Relaxed structures from a DFT study of SiH2CH3 adsorbed on Ru/Si-terminated CsCl-type RuSi(110) precovered with 16.5 Ru per nm²

They can include metastable forms and reference structures, such as a clean host or a free molecule. Learned potentials proposed many of the starting structures, and made any amorphous part.

A slab (CH5Ru48Si33), relaxed in rev-vdW-DF2 with the first 32 atoms held:
87
Lattice="10.1525 0 0 -3.3842 9.5719 0 0 0 25" pbc="T T F"
Ru 0.846 1.196 6
Si 3.384 1.196 6
Ru 5.922 1.196 6
Si 8.46 1.196 6
Si 0 3.59 6
Ru 2.538 3.59 6
Si 5.076 3.59 6
Ru 7.614 3.59 6
Ru -0.846 5.982 6
Si 1.692 5.982 6
Ru 4.23 5.982 6
Si 6.768 5.982 6
Si -1.692 8.375 6
Ru 0.846 8.375 6
Si 3.384 8.375 6
Ru 5.922 8.375 6
Si 0 0 8.072
Ru 2.538 0 8.072
Si 5.076 0 8.072
Ru 7.614 0 8.072
Ru -0.846 2.393 8.072
Si 1.692 2.393 8.072
Ru 4.23 2.393 8.072
Si 6.768 2.393 8.072
Si -1.692 4.786 8.072
Ru 0.846 4.786 8.072
Si 3.384 4.786 8.072
Ru 5.922 4.786 8.072
Ru -2.538 7.179 8.072
Si 0 7.179 8.072
Ru 2.538 7.179 8.072
Si 5.076 7.179 8.072
Ru 0.812 1.223 10.127
Si 3.377 1.188 10.143
Ru 5.882 1.224 10.127
Si 8.455 1.189 10.132
Si 0.003 3.593 10.124
Ru 2.577 3.561 10.121
Si 5.077 3.599 10.14
Ru 7.649 3.565 10.128
Ru -0.886 6.008 10.122
Ru 4.204 6.006 10.118
Si 6.762 5.973 10.146
Ru 5.963 8.349 10.127
Si -1.682 8.378 10.14
Ru 0.876 8.357 10.117
Si 1.692 5.984 10.154
Si 3.384 8.375 10.159
Ru 7.623 0.016 12.096
Ru 0.824 4.752 12.071
Ru 5.916 4.787 12.105
Ru -0.841 9.569 12.101
Si 0.004 0.004 12.211
Si 1.695 2.399 12.244
Si 6.769 2.394 12.215
Si -1.688 4.788 12.245
Si 3.377 4.798 12.243
Si 0.013 7.176 12.244
Ru 2.525 7.164 12.228
Si 5.049 7.182 12.242
Si 1.699 9.542 12.246
Ru 4.224 2.4 12.271
Ru 9.299 2.381 12.276
Ru -2.529 7.175 12.274
Ru 0.979 1.085 14.141
Ru 6.022 1.145 14.124
Ru 7.462 3.672 14.143
Ru 5.858 8.459 14.116
Ru 2.382 3.727 14.159
Ru -0.671 5.879 14.158
Ru 4.37 5.891 14.153
Ru 0.695 8.478 14.163
Ru 3.472 1.372 14.55
Ru 8.581 1.366 14.552
Ru -0.13 3.408 14.563
Ru 4.92 3.409 14.577
Ru 1.803 6.142 14.614
Ru 6.899 6.12 14.553
Ru -1.812 8.164 14.587
Ru 3.353 8.328 14.613
H 3.774 8.429 16.236
Si 2.475 7.243 16.596
H 0.617 8.823 17.206
H 3.403 6.439 17.467
C 1.307 8.164 17.752
H 0.715 7.431 18.321
H 1.887 8.771 18.465

A slab (CH5Ru48Si33), relaxed in rev-vdW-DF2 with the first 32 atoms held:
87
Lattice="10.1525 0 0 -3.3842 9.5719 0 0 0 25" pbc="T T F"
Ru 0.846 1.196 6
Si 3.384 1.196 6
Ru 5.922 1.196 6
Si 8.46 1.196 6
Si 0 3.59 6
Ru 2.538 3.59 6
Si 5.076 3.59 6
Ru 7.614 3.59 6
Ru -0.846 5.982 6
Si 1.692 5.982 6
Ru 4.23 5.982 6
Si 6.768 5.982 6
Si -1.692 8.375 6
Ru 0.846 8.375 6
Si 3.384 8.375 6
Ru 5.922 8.375 6
Si 0 0 8.072
Ru 2.538 0 8.072
Si 5.076 0 8.072
Ru 7.614 0 8.072
Ru -0.846 2.393 8.072
Si 1.692 2.393 8.072
Ru 4.23 2.393 8.072
Si 6.768 2.393 8.072
Si -1.692 4.786 8.072
Ru 0.846 4.786 8.072
Si 3.384 4.786 8.072
Ru 5.922 4.786 8.072
Ru -2.538 7.179 8.072
Si 0 7.179 8.072
Ru 2.538 7.179 8.072
Si 5.076 7.179 8.072
Ru 0.807 1.223 10.121
Ru 5.894 1.219 10.117
Si 8.454 1.187 10.143
Si 0.009 3.593 10.14
Ru 2.569 3.572 10.118
Ru 7.654 3.561 10.127
Ru -0.881 6.007 10.128
Si 1.685 5.973 10.146
Ru 4.191 6.012 10.127
Si 6.763 5.974 10.132
Ru 0.883 8.346 10.122
Si -1.69 8.38 10.124
Si 3.383 8.385 10.14
Ru 5.958 8.352 10.127
Si 3.386 1.197 10.154
Si 5.076 3.589 10.159
Ru 7.61 0.003 12.102
Ru 0.849 4.78 12.105
Ru 5.934 4.8 12.096
Ru -0.87 9.54 12.071
Si 0.005 0.005 12.244
Si 5.07 0.011 12.244
Si 1.705 2.391 12.243
Ru 4.22 2.376 12.228
Si 6.738 2.39 12.246
Si -1.692 4.787 12.215
Si 3.396 4.761 12.242
Si 0 7.184 12.245
Si 5.078 7.184 12.211
Ru -0.837 2.39 12.271
Ru 2.531 7.186 12.274
Ru 7.605 7.168 12.276
Ru 7.533 3.666 14.124
Ru -0.717 5.867 14.143
Ru 4.331 5.949 14.116
Ru 5.773 8.463 14.141
Ru 1.027 1.096 14.159
Ru 6.07 1.088 14.163
Ru 2.405 3.69 14.153
Ru 0.69 8.505 14.157
Ru 8.596 1.338 14.551
Ru 3.498 1.354 14.613
Ru -0.119 3.383 14.577
Ru 5.042 3.544 14.613
Ru 1.779 6.151 14.553
Ru 6.888 6.153 14.553
Ru -1.82 8.193 14.563
Ru 3.225 8.192 14.587
H 5.007 3.967 16.239
Si 4.304 2.356 16.596
H 6.407 1.124 17.215
H 3.238 2.97 17.463
C 5.556 1.56 17.758
H 5.058 0.761 18.328
H 5.936 2.309 18.469

A slab (CH5Ru48Si33), relaxed in rev-vdW-DF2 with the first 32 atoms held:
87
Lattice="10.1525 0 0 -3.3842 9.5719 0 0 0 25" pbc="T T F"
Ru 0.846 1.196 6
Si 3.384 1.196 6
Ru 5.922 1.196 6
Si 8.46 1.196 6
Si 0 3.59 6
Ru 2.538 3.59 6
Si 5.076 3.59 6
Ru 7.614 3.59 6
Ru -0.846 5.982 6
Si 1.692 5.982 6
Ru 4.23 5.982 6
Si 6.768 5.982 6
Si -1.692 8.375 6
Ru 0.846 8.375 6
Si 3.384 8.375 6
Ru 5.922 8.375 6
Si 0 0 8.072
Ru 2.538 0 8.072
Si 5.076 0 8.072
Ru 7.614 0 8.072
Ru -0.846 2.393 8.072
Si 1.692 2.393 8.072
Ru 4.23 2.393 8.072
Si 6.768 2.393 8.072
Si -1.692 4.786 8.072
Ru 0.846 4.786 8.072
Si 3.384 4.786 8.072
Ru 5.922 4.786 8.072
Ru -2.538 7.179 8.072
Si 0 7.179 8.072
Ru 2.538 7.179 8.072
Si 5.076 7.179 8.072
Ru 0.807 1.223 10.121
Ru 5.894 1.219 10.117
Si 8.454 1.187 10.143
Si 0.009 3.593 10.14
Ru 2.57 3.572 10.118
Ru 7.654 3.561 10.127
Ru -0.881 6.007 10.128
Si 1.685 5.973 10.146
Ru 4.191 6.012 10.127
Si 6.763 5.974 10.132
Ru 0.883 8.346 10.122
Si -1.69 8.38 10.124
Si 3.383 8.385 10.14
Ru 5.958 8.352 10.127
Si 3.386 1.197 10.154
Si 5.076 3.589 10.159
Ru 7.61 0.003 12.101
Ru 0.849 4.78 12.105
Ru 5.934 4.8 12.097
Ru -0.871 9.541 12.071
Si 0.005 0.005 12.244
Si 5.07 0.011 12.244
Si 1.705 2.391 12.243
Ru 4.221 2.376 12.228
Si 6.738 2.389 12.247
Si -1.691 4.787 12.215
Si 3.396 4.761 12.241
Si 0 7.184 12.245
Si 5.079 7.184 12.211
Ru -0.837 2.39 12.271
Ru 2.531 7.186 12.274
Ru 7.605 7.168 12.275
Ru 7.533 3.666 14.124
Ru -0.718 5.866 14.143
Ru 4.331 5.95 14.116
Ru 5.772 8.463 14.141
Ru 1.028 1.096 14.159
Ru 6.071 1.087 14.163
Ru 2.407 3.69 14.153
Ru 0.69 8.506 14.157
Ru 8.597 1.338 14.55
Ru 3.499 1.355 14.615
Ru -0.118 3.382 14.577
Ru 5.043 3.544 14.612
Ru 1.778 6.15 14.553
Ru 6.888 6.152 14.552
Ru -1.82 8.193 14.563
Ru 3.224 8.191 14.587
H 4.986 3.981 16.233
Si 4.324 2.349 16.596
H 6.444 1.134 17.192
H 3.258 2.947 17.474
C 5.594 1.561 17.743
H 5.107 0.757 18.316
H 5.975 2.312 18.453

A slab (CH5Ru48Si33), relaxed in rev-vdW-DF2 with the first 32 atoms held:
87
Lattice="10.1525 0 0 -3.3842 9.5719 0 0 0 25" pbc="T T F"
Ru 0.846 1.196 6
Si 3.384 1.196 6
Ru 5.922 1.196 6
Si 8.46 1.196 6
Si 0 3.59 6
Ru 2.538 3.59 6
Si 5.076 3.59 6
Ru 7.614 3.59 6
Ru -0.846 5.982 6
Si 1.692 5.982 6
Ru 4.23 5.982 6
Si 6.768 5.982 6
Si -1.692 8.375 6
Ru 0.846 8.375 6
Si 3.384 8.375 6
Ru 5.922 8.375 6
Si 0 0 8.072
Ru 2.538 0 8.072
Si 5.076 0 8.072
Ru 7.614 0 8.072
Ru -0.846 2.393 8.072
Si 1.692 2.393 8.072
Ru 4.23 2.393 8.072
Si 6.768 2.393 8.072
Si -1.692 4.786 8.072
Ru 0.846 4.786 8.072
Si 3.384 4.786 8.072
Ru 5.922 4.786 8.072
Ru -2.538 7.179 8.072
Si 0 7.179 8.072
Ru 2.538 7.179 8.072
Si 5.076 7.179 8.072
Ru 0.814 1.213 10.127
Si 3.384 1.183 10.137
Ru 5.89 1.225 10.11
Si 0 3.591 10.146
Ru 2.558 3.571 10.129
Si 5.086 3.599 10.134
Ru 7.649 3.566 10.122
Ru -0.87 5.998 10.132
Si 1.689 5.978 10.14
Ru 4.211 5.998 10.107
Si 6.759 5.977 10.135
Si -1.686 8.386 10.139
Ru 0.869 8.364 10.111
Si 3.389 8.385 10.148
Ru 5.957 8.352 10.118
Si 8.449 1.185 10.154
Ru 2.549 -0.001 12.117
Ru 5.93 4.792 12.097
Ru 4.212 9.568 12.09
Si 10.128 0.013 12.241
Si 1.695 2.377 12.22
Ru 4.253 2.385 12.233
Si 6.798 2.402 12.246
Ru 0.839 4.772 12.17
Si 3.401 4.791 12.226
Si 8.444 4.78 12.236
Ru 2.512 7.132 12.18
Si 0.001 7.198 12.226
Si 5.042 7.185 12.25
Ru 7.597 7.198 12.248
Ru -0.843 2.397 12.257
Si 1.712 9.546 12.26
Ru 0.973 1.116 14.137
Ru 2.447 3.643 14.126
Ru -0.752 5.933 14.125
Ru 5.785 8.475 14.137
Ru 6.061 1.144 14.164
Ru 7.494 3.697 14.17
Ru 4.376 5.853 14.153
Ru 0.744 8.437 14.157
Ru 3.511 1.346 14.502
Ru 4.955 3.406 14.533
Ru -0.056 3.517 14.502
Ru 1.766 6.057 14.489
Ru 6.89 6.172 14.531
Ru -1.815 8.227 14.516
Ru 3.251 8.1 14.671
Ru 8.684 1.479 14.763
Si 6.967 0.242 16.247
H 3.61 7.877 16.267
H 9.521 1.161 16.475
C 8.656 0.658 17.05
H 5.99 0.525 17.35
H 5.751 9.297 17.383
H 8.477 1.338 17.894
